Computed values

Crystal; System; Method; Remark; Isotropic ³³S hyperfine coupling a [MHz]; Axial ³³S hyperfine coupling b (A∥ = a + 2b) [MHz]
Si; carbon–sulfur defect pair (C_i–S_Si), charge +1, spin 1/2, about Cs symmetry, nucleus: S with 1 C at 1.74 Å and 2 Si at 2.26 Å, part of the defect, 1.74 Å from the atom with the most spin; DD-PBE0 on HSE06 geometries; the isotropic part lacks core polarization; -4.01; -0.50